Computed values

We ran DFT (PBEsol) on GaNi$_2$W [P4/mmm] (remark: without LO-TO splitting) and found that its highest zone-center phonon frequency is 245 cm⁻¹.
We ran MS-PBEl on PdFe$_3$ [Pmmn] and found that its density of states within about 0.2 eV of the Fermi level is 0.732 states/eV per atom, its spin polarisation near the Fermi level is -62.37 % and its largest spin moment on one atom is 3.040 μB.
When CdPrCsSe$_3$ [Cmcm] (-1% biaxial strain in the (001) plane) is calculated with DFT (PBEsol) (remark: doubtful), the energy relative to the unstrained cell is 1.074 meV/atom.
When Co3AgCu3 [Imm2] is calculated with DFT (PBEsol), the density of states within about 0.2 eV of the Fermi level is 0.923 states/eV per atom, the spin polarisation near the Fermi level is -64.30 % and the largest spin moment on one atom is 1.560 μB.
We ran rSCAN on Al$_3$In$_3$P$_2$As$_4$ [P3m1] and found that its calculated smallest direct gap is 1.034 eV.
When Hg$_2$MgS$_3$ [Cm] (Imm2 order) is calculated with DD-PBE0, the calculated band gap is 1.36 eV.
When HgIr$_7$ [Fm$\bar{3}$m] (on the lattice of Ir7In) is calculated with r2SCAN meta-GGA, the mean distance to the nearest neighbour is 2.757 Å and the mean distance from the Hg site to its 12 nearest neighbours is 2.757 Å.
We ran WC on Ni3In [Pm-3m] (spins ferromagnetic) and found that its density of states within about 0.4 eV of the Fermi level is 1.182 states/eV per atom, its spin polarisation near the Fermi level is -24.54 % and its largest spin moment on one atom is 0.228 μB.